At the RPBE on r2SCAN+rVV10 geometries level, the RuO2/o-HfO2/RuO2 stack in short circuit ((001)-oriented Pca2_1 film, O-terminated (100) electrodes) (8 cation planes thick, rutile RuO2 strained to fit the film, abrupt single-domain model, polarization counted from cubic fluorite, polarized from bottom to top, with one O moved from the film's outermost layer into the electrode at the top interface, one per 79 Å², neutral cell) (remark: the same calculation in r2SCAN+rVV10 missed its lab check; an electrode reconstructed; an energy is sensitive to spin) shows an energy to move that O into the electrode of 5.35 eV.
At the LDA on r2SCAN+rVV10 geometries level, a Pca2_1 HfO2(001) ferroelectric capacitor with NiSi2(110) top and bottom electrodes in short circuit (8 cation planes thick, fluorite-type NiSi2 strained to fit the film, abrupt single-domain model, polarization counted from cubic fluorite, polarized from bottom to top, with one O moved from the film's outermost layer into the electrode at the top interface, one per 79 Å², neutral cell) (remark: the same calculation in r2SCAN+rVV10 missed its lab check; includes a change in the film far from the defect) shows an energy to move that O into the electrode of 2.94 eV.
At the RPBE on r2SCAN+rVV10 geometries level, a short-circuited W(110)/HfO2(001)/W(110) capacitor with a polar Pca2_1 film (8 cation planes thick, bcc W strained to fit the film, abrupt single-domain model, polarization counted from cubic fluorite, polarized from bottom to top, with one O moved from the film's outermost layer into the electrode at the bottom interface, one per 79 Å², neutral cell) (remark: the same calculation in r2SCAN+rVV10 missed its lab check) shows an energy to move that O into the electrode of 3.54 eV.
At the RPBE on r2SCAN+rVV10 geometries level, a short-circuited Ru(0001)/ZrO2(001)/Ru(0001) capacitor with a polar Pca2_1 film (8 cation planes thick, hcp Ru strained to fit the film, abrupt single-domain model, polarization counted from cubic fluorite, polarized from bottom to top, with one O moved from the film's outermost layer into the electrode at the bottom interface, one per 80 Å², neutral cell) (remark: the same calculation in r2SCAN+rVV10 missed its lab check; the electrode is strained by up to 5.5%) shows an energy to move that O into the electrode of 3.91 eV.